Simulation summary

| crystal | symmetry | case | functional | result |
|---|---|---|---|---|
| AgCu₂AuSn₂ | I4mm, No. 107 | - | GGA-PBE | DOS within ~0.2 eV of EF 0.337 states/eV per atom |
| La2PtAlSn2 | Imm2 | +1.6% biaxial strain in the (001) plane | rev-vdW-DF2 | DOS within ~0.2 eV of EF 0.686 states/eV per atom; energy difference ΔE with respect to the unstrained lattice 4.475 meV/atom; mean in-plane normal stress in the tension-positive convention 1.621 GPa |
| Cu3In5Al | P3m1 | - | GGA-PBEsol | DOS within ~0.2 eV of EF 0.331 states/eV per atom |
| YZnSn | Imma, No. 74 | - | r²SCAN | DOS within ~0.2 eV of EF 0.511 states/eV per atom |
| ZrN | P6₃/mmc, No. 194 | - | DFT-LDA | DOS within ~0.2 eV of EF 0.257 states/eV per atom |
| CsCl-type SiRu | Pm-3m | -0.8% biaxial strain in the (001) plane | AM05 | DOS within ~0.2 eV of EF 0.111 states/eV per atom; energy difference ΔE with respect to the unstrained lattice 2.977 meV/atom; mean in-plane normal stress in the tension-positive convention -4.910 GPa |
| Hf₂NbCr₂N₅ | R3m, No. 160 | (0001) biaxial strain, ε = -2% | DFT-LDA | DOS within ~0.2 eV of EF 0.525 states/eV per atom; DOS spin polarization near EF 28.66 %; largest local magnetic moment (spin contribution) 1.830 μ_B; energy difference ΔE with respect to the unstrained lattice 12.71 meV/atom; mean in-plane normal stress in the tension-positive convention -10.20 GPa |
| SnPtS₂Te₂ | P2/m, No. 10 | - | GGA-PBEsol | DOS within ~0.2 eV of EF 0.243 states/eV per atom |